First-principles data

CaOBr (C2/m) | rVV10 | computed widest gap near the Fermi level 2.414 eV | computed gap between filled and empty levels 2.414 eV
pseudobrookite-type magnesium dititanate, silicon-on-oxygen substitution (next to 2 Mg and 2 Ti), 1-in-30 replacement | HISS | computed widest gap near the Fermi level 2.631 eV | computed gap between filled and empty levels 1.891 eV | net spin moment of the cell 2 μB | largest spin moment on one atom 0.760 μB [experiment: undoped MgTi2O5 (pseudobrookite, Cmcm): band gap = 3.4 eV]
tetragonal LaZr<sub>2</sub>NbO<sub>8</sub> (I-4, no. 82), neutral lithium interstitial, supercell of 24 atoms | TPSS | computed widest gap near the Fermi level 3.194 eV | computed gap between filled and empty levels 0.000 eV
monoclinic Ga<sub>4</sub>Al<sub>2</sub>N<sub>3</sub>P<sub>3</sub> (P2, no. 3) | HSE06 hybrid DFT | computed widest gap near the Fermi level 0.264 eV | computed gap between filled and empty levels 0.264 eV
orthorhombic ordered In<sub>0.75</sub>Al<sub>0.25</sub>N (Amm2, no. 38), neutral vacancy on the indium sublattice (site 2 of 2), supercell of 32 atoms | HSE06 hybrid DFT | computed widest gap near the Fermi level 0.861 eV | computed gap between filled and empty levels 0.861 eV | net spin moment of the cell 3 μB | largest spin moment on one atom 0.684 μB
trigonal ordered Mg<sub>0.375</sub>Zn<sub>0.625</sub>S<sub>0.875</sub>Se<sub>0.125</sub> (P3m1, no. 156) | vdW-DF2 | computed widest gap near the Fermi level 1.652 eV | computed gap between filled and empty levels 1.652 eV
orthorhombic Ga<sub>7</sub>P<sub>3</sub>As<sub>4</sub> (Imm2, no. 44) | MS-PBEl | computed widest gap near the Fermi level 1.292 eV | computed gap between filled and empty levels 1.292 eV
monoclinic Mg<sub>3</sub>Zn<sub>4</sub>O<sub>7</sub> (C2/m, no. 12) | DD-RSH-CAM | computed widest gap near the Fermi level 5.753 eV | computed gap between filled and empty levels 5.753 eV